formula, space group, theory, energy of mixing from CoNi and CoPd in the P-6m2 structure [meV/atom]
Co2NiPd, #25, EAM (force field), 19.86